bare W(110), reaction HfCp(OMe)3 → C8H13HfO3* + H* (by C-H scission; HfCp(OMe)3 = (cyclopentadienyl)trimethoxohafnium) at a full inhibitor layer of aniline (bound by aniline → C6H6N* + ½ H2; 2.7 per nm²), less one molecule per cell,, 1.48 nm² cell
functional: optB88-vdW//r2SCAN+rVV10
remark: not checked against measurements; other bonds change too
ΔE_rxn (separated reactants → adsorbed products): -2.79 eV

amorphous HfO2 with 6.7 OH per nm², ZrCl4 adsorbed on a full inhibitor layer of aniline (bound by aniline + OH* → C6H6N* + H2O; 4.2 per nm²), less one molecule per cell,, 1.19 nm² cell
functional: optB88-vdW//r2SCAN+rVV10
remark: not checked against measurements; includes a rearrangement of the surface; one patch of a glass that a learned potential made
molecular E_ads, negative for exothermic adsorption: -1.66 eV

Cu(100) with a c(2×2) Cl overlayer at half-monolayer coverage in fourfold hollows, HfCl4 adsorbed, 1.01 nm² cell
functional: transition-state theory on r2SCAN+rVV10
remark: not checked against measurements
Arrhenius E_des for intact molecular desorption at 250 °C: 0.34 eV
log10 of the attempt frequency for molecular desorption in s⁻¹ at 250 °C: 16.1
150 °C rate constant for desorption as the intact molecule, as log10(k/s⁻¹): 12.0
250 °C rate constant for desorption as the intact molecule, as log10(k/s⁻¹): 12.8

bare Ru(0001) surface, reaction Hf(NMe2)4 → Hf(NMe2)3* + NMe2* (Hf(NMe2)4 = tetrakis(dimethylamido)hafnium) at a full inhibitor layer of 1-octanethiol (bound by OctSH → C8H17S* + ½ H2; 5.7 per nm²), 1.57 nm² cell, gas at 10 Pa
functional: transition-state theory on rev-vdW-DF2//r2SCAN+rVV10
remark: not checked against measurements; from a constrained structure, not a true saddle; with estimated vibrations
log10 of the rate constant from the adsorbed state in s⁻¹ at 250 °C: -91.4

clean TiN(100) surface, reaction Ru(cymene)(chd) → Ru(cymene)* + chd* (Ru(cymene)(chd) = (1,3-cyclohexadiene)(p-cymene)ruthenium) at a full inhibitor layer of butanethiol (bound by BuSH → C4H9S* + ½ H2; 5.6 per nm²), less one molecule per cell,, 1.78 nm² cell, gas at 10 Pa
functional: transition-state theory on rev-vdW-DF2//r2SCAN+rVV10
remark: not checked against measurements; from a constrained structure, not a true saddle; the reference layer relaxed to a lower form; with estimated vibrations
log10 of the rate constant from the adsorbed state in s⁻¹ at 250 °C: -73.5

amorphous SiO₂ with 4.1 OH per 100 Å² of surface, H2 adsorbed on a full inhibitor layer of butanoic acid (bound by nPrCOOH + OH* → C4H7O2* + H2O; 3.4 per nm²), 1.45 nm² cell
functional: r2SCAN+rVV10
remark: one patch of a glass that a learned potential made; the slab has a lower form
change in the cell's dipole moment on adsorption (positive if its positive end points outward): -0.02 e Å
zero-point energy correction to the adsorption energy: 0.05 eV
adsorption entropy ΔS_ads at 250 °C and 1 bar, harmonic approximation: -72 J/(mol K)